Calculated properties

Within HISS, Mg on Si's site next to Mg on Si's site in 4H-SiC (P63mc) (on the hexagonal site of Si and the quasi-cubic site of Si, net spin 2 μB at charge 0 and 3 μB at charge -1, in a metastable form at charge 0) (remark: may be a broken-symmetry spin state; the spin is unsure; such barriers missed their lab check, and real ones can be far lower) is found to have a hole capture barrier from Marcus theory (initial charge state -1) of 0.09 eV. Y on Hf's site next to a vacancy of O in monoclinic HfO2 (P21/c) (on the O site with 3 Hf neighbours at a mean 2.08 Å, net spin 0 μB at charge +1 and 1 μB at charge 0, in a metastable form at charge 0) was studied in DFT (r2SCAN) (remark: such barriers missed their lab check, and real ones can be far lower), where its activation barrier for capture of an electron at charge +1, Marcus model equals 0.01 eV. Within DD-r²SCAN, Mo(Ti) in rutile TiO2 (overall spin moment 0 μB when the defect charge is +2, 1 μB when it is +1) (remark: depends on the cell's size; such barriers missed their lab check, and real ones can be far lower) is found to have an activation barrier for capture of an electron at charge +2, Marcus model of 0.01 eV. Sb(Hf) in ordered Hf0.5Zr0.5O2 (No. 7) (overall spin moment 0 μB when the defect charge is +1, 1 μB when it is 0) was studied in hybrid DFT (HSE06) (remark: one charge is never the lowest (negative U); such barriers missed their lab check, and real ones can be far lower), where its activation barrier for capture of an electron at charge +1, Marcus model equals 0.05 eV. Within hybrid DFT (HSE06), the O(i)-H(i) complex in β-Ga2O3 (overall spin moment 1 μB when the defect charge is +2, 0 μB when it is +1) (remark: the pair isn't bound at some charges; from an extrapolated curve; such barriers missed their lab check, and real ones can be far lower) is found to have an activation barrier for capture of an electron at charge +2, Marcus model of 0.45 eV. Within hybrid DFT (HSE06), Mo on In's site next to a vacancy of In in bixbyite In2O3 (Ia-3) (on the In site with 6 O neighbours at a mean 2.19 Å and the In site with 6 O neighbours at a mean 2.19 Å, net spin 0 μB at charge +2 and 1 μB at charge +1, in a metastable form at charge +1) (remark: one charge is never the lowest (negative U); the host also self-traps holes; from an extrapolated curve; such barriers missed their lab check, and real ones can be far lower) is found to have a hole capture barrier from Marcus theory (initial charge state +1) of 0.22 eV. Os(Ga) in zinc-blende GaAs (overall spin moment 0 μB when the defect charge is +1, 1 μB when it is 0) was studied in hybrid DFT (HSE06) (remark: such barriers missed their lab check, and real ones can be far lower), where its activation barrier for capture of an electron at charge +1, Marcus model equals 0.31 eV, its classical thermal barrier for hole capture from the 1D configuration-coordinate model, starting charge state 0 equals 0.66 eV and its hole capture barrier from Marcus theory (initial charge state 0) equals 0.54 eV.